## Ba5Fe3W2O15 in C2/m
r²SCAN+U results
electron m* (∥ b): 0.92 m_0

## Bi3OsO7 in P21
r2SCAN results
me* at 13° from c: 0.87 m_0
electron m* (∥ b): 0.89 m_0
conduction-band effective mass 13° off the bc-plane normal: 2.1 m_0